## additional cobalt atom in the amorphous SiO₂ matrix, in charge state +3, E_F = (E_VBM + E_CBM)/2, averaged over the most favourable site per cell
r2SCAN meta-GGA results
remark: not checked against measurements; a learned potential made the glass; charge or spin leaves the guest in some cells
formation energy with μ_Co = E(bulk Co): 8.21 eV
solution energy relative to a free cobalt atom: 3.58 eV

## neutral Tc atom interacting with a neutral Ag atom in vacuum, state: lowest found, energy reference: free atoms
scalar-relativistic LDA results
remark: not checked against measurements
two-body interaction energy at 2.4 Å separation: -2.083 eV

## gas-phase reaction W(OEt)6 → WH(OEt)5 + MeCHO
transition-state theory on r²SCAN-D4//PBE0-D3(BJ) results
remark: not checked against measurements
decadic logarithm of k∞ in s⁻¹ at a temperature of 200 °C: -10.9
decadic logarithm of k∞ in s⁻¹ at a temperature of 300 °C: -6.8
decadic logarithm of k∞ in s⁻¹ at a temperature of 400 °C: -3.8

## second intermediate minimum along the reaction coordinate for Si–N scission by H₃PO₄ in the water-solvated silicon nitride model cluster Si(NH₂)F₂-NHSiH₃, 3 further explicit waters, etchant at 1 mol/L, associative path; at this point: adduct
B3LYP-D4/C-PCM results
interatomic distance r(Si-N) for the bond to the departing group: 1.821 Å

## theta-Al₂O₃, Vac_Al–Vac_O complex, charge 0, spin 1/2, on the Al site with 4 O at a mean 1.77 Å and the O site with 3 Al at a mean 1.83 Å, about Cs symmetry, nucleus: O with 2 Al at 1.89 Å, with the most spin
HSE06 hybrid DFT results
p-projected spin magnetization within the atom's PAW sphere: 0.711 electrons

## the gas-phase reaction CoCl2(NH3) → CoCl2 + NH3
r²SCAN-D4//PBE0-D3(BJ) results
remark: this method missed its lab check
bond dissociation enthalpy (BDE) at 298 K: 104.1 kJ mol⁻¹

## single Ir adatom at a step running parallel to the close-packed rows of Ir(100)
DFT (PBEsol) results
remark: the same calculation in r2SCAN+rVV10 missed its lab check on metal adatoms
adatom adsorption energy at the lower step edge, referenced to the isolated atom (negative if bound): -7.922 eV

## amorphous In-Ga-Zn oxide (In:Ga:Zn = 2:1:2), O atom (bonded to 1 In, 1 Ga and 1 Zn; 3.77 Å from the defect) at interstitial H (charge +1; as a hydroxyl; nearest metals Zn at 2.4 Å, In at 2.5 Å, Ga at 2.5 Å, Ga at 2.5 Å and Zn at 2.6 Å)
HSE06 on r²SCAN geometries results
remark: such values missed their lab check; a learned potential made the glass
¹⁷O QCC (C_Q): 4.79 MHz